Computed values

binary-encounter-Bethe (BEB) theory on G0W0 levels//ωB97X-D3(BJ) run on gaseous CH2CHO, name: vinoxy radical (remark: not checked against measurements) finished: total electron-impact ionization cross section at 12 eV = 0.183 Å², total electron-impact ionization cross section at 15 eV = 0.614 Å², total electron-impact ionization cross section at 20 eV = 1.80 Å², total electron-impact ionization cross section at 30 eV = 3.84 Å², total electron-impact ionization cross section at 50 eV = 5.74 Å², total electron-impact ionization cross section at 70 eV = 6.29 Å²
binary-encounter-Bethe (BEB) theory on G0W0 levels//ωB97X-D3(BJ) run on gaseous TaCl4(NHMe), name: tetrachloro(methylamido)tantalum (remark: not checked against measurements) finished: total electron-impact ionization cross section at 12 eV = 0.419 Å², total electron-impact ionization cross section at 15 eV = 3.29 Å², total electron-impact ionization cross section at 20 eV = 9.07 Å², total electron-impact ionization cross section at 30 eV = 16.7 Å², total electron-impact ionization cross section at 50 eV = 22.6 Å², total electron-impact ionization cross section at 70 eV = 23.6 Å²
binary-encounter-Bethe (BEB) theory on Hartree-Fock orbitals with an ωB97M-V threshold run on gaseous TiCl4(NMe3), name: tetrachloro(trimethylamine)titanium (remark: not checked against measurements) finished: total electron-impact ionization cross section at 12 eV = 0.255 Å², total electron-impact ionization cross section at 15 eV = 2.22 Å²
binary-encounter-Bethe (BEB) theory on G0W0 levels//ωB97X-D3(BJ) run on gaseous TiCl4(NCMe), name: (acetonitrile)tetrachlorotitanium (remark: not checked against measurements) finished: total electron-impact ionization cross section at 12 eV = 0.515 Å², total electron-impact ionization cross section at 15 eV = 3.75 Å², total electron-impact ionization cross section at 20 eV = 9.40 Å², total electron-impact ionization cross section at 30 eV = 17.0 Å², total electron-impact ionization cross section at 50 eV = 23.0 Å², total electron-impact ionization cross section at 70 eV = 24.1 Å²
binary-encounter-Bethe (BEB) theory on G0W0 levels//ωB97X-D3(BJ) run on gaseous AsF2Cl, name: chlorodifluoroarsine (remark: not checked against measurements) finished: total electron-impact ionization cross section at 12 eV = 0.00742 Å², total electron-impact ionization cross section at 15 eV = 0.608 Å², total electron-impact ionization cross section at 20 eV = 2.27 Å², total electron-impact ionization cross section at 30 eV = 5.04 Å², total electron-impact ionization cross section at 50 eV = 7.63 Å², total electron-impact ionization cross section at 70 eV = 8.43 Å²